First-principles data

monoclinic Zr22TaNbO24N16 [Pm] by r²SCANh -> theoretical band gap with spin-orbit coupling 1.24 eV, density 5.31 g/cm³, energy above competing phases 56 meV/atom
trigonal Mg7Ga8SiSe12S8 [P3m1] by HSE06+D3 -> theoretical band gap with spin-orbit coupling 0.41 eV, density 4.27 g/cm³, energy above competing phases 54 meV/atom
monoclinic Bi2Sc3SbO12 [P2/c] by HSE06 -> theoretical band gap with spin-orbit coupling 2.96 eV
ScIn7O12 [R3] by HSE06 -> theoretical band gap with spin-orbit coupling 3.21 eV
tetragonal AlNb8B7O32 [I-42m] by r²SCANh -> theoretical band gap with spin-orbit coupling 4.04 eV, density 5.21 g/cm³, energy above competing phases 28 meV/atom
ZnGa4SnSi3O15 [P21/m] by HSE06 -> theoretical band gap with spin-orbit coupling 4.15 eV, density 4.39 g/cm³, energy above competing phases 67 meV/atom
orthorhombic RhSn12Ge2SbO32 [Fmmm] by HSE06 -> theoretical band gap with spin-orbit coupling 1.75 eV, density 6.90 g/cm³, energy above competing phases 31 meV/atom
monoclinic Mg7Cd7Zn13SnTe28 [C2] by HSEsol -> theoretical band gap with spin-orbit coupling 1.42 eV, density 5.24 g/cm³, energy above competing phases 33 meV/atom
cubic Ba4AgTa3O12 [Im-3m] by HSE06 -> theoretical band gap with spin-orbit coupling 2.21 eV
cubic ordered Ga0.875Al0.125P [F-43m] by HSE06 -> theoretical band gap with spin-orbit coupling 2.23 eV
PbHgCd4O4(BO3)2 [Pnma] by HSE06 -> theoretical band gap with spin-orbit coupling 1.78 eV
monoclinic CuZn7Al7GeP8S8 [Cm] by r²SCANh -> theoretical band gap with spin-orbit coupling 1.56 eV, density 3.37 g/cm³, energy above competing phases 20 meV/atom
rhombohedral Mg23RuMo8O48 [R3] by HSE06 -> theoretical band gap with spin-orbit coupling 1.95 eV, density 4.36 g/cm³, energy above competing phases 71 meV/atom
triclinic Y12Nb3MoO27N [P1] by HSE06 -> theoretical band gap with spin-orbit coupling 2.18 eV, density 5.38 g/cm³, energy above competing phases 73 meV/atom
monoclinic NaLi6Pb8Cl24 [C2] by HSE06 -> theoretical band gap with spin-orbit coupling 1.57 eV, density 3.79 g/cm³, energy above competing phases 47 meV/atom
triclinic Cd4GeSi3SbAs7 [P1] by HSE06 -> theoretical band gap with spin-orbit coupling 0.99 eV